{"formula": "monoclinic InGaZnO4", "sg": "P2/m, No. 10", "case": "hafnium incorporated on the indium sublattice paired with a zinc antisite on the gallium site, Ga and Zn ordered in rows, charge +1, spin 1/2, on the In site with 6 O at a mean 2.19 Å, about Cs symmetry, nucleus: In with 6 O at 2.15 to 2.25 Å, 3.14 Å from the atom with the most spin", "xc": "PBEsol on HSE06 geometries", "remark": "not a gapped ground state in this method", "e²Qq/h of ¹¹⁵In [MHz]": 181, "atomic spin population (Voronoi partitioning) [electrons]": -0.001}